First-principles data

bare Ru(0001) versus methylated amorphous SiO2 (a model of SiOCH), with 2.8 Si-CH3 and 1.4 OH per nm², initial uptake of bis(ethylcyclopentadienyl)ruthenium after the inhibitor 3-hexyne (100 Pa; a layer with a one-molecule gap in each cell wherever it stays), precursor at 10 Pa by transition-state theory on rev-vdW-DF2//r²SCAN+rVV10 (no better than guessing on published processes) (remark: this method missed its lab check on sticking probabilities; first steps on ideal surfaces, not a film's selectivity; one patch of a glass that a learned potential made; the slab may have a lower form; this approach missed its lab check on selectivity; uptake on Ru(0001) is rough; uptake on SiOCH may be too high) -> log10 of the Ru(0001)/SiOCH uptake rate ratio at 250 °C 10.9, log10 of the Ru(0001)/SiOCH uptake rate ratio at 350 °C 8.4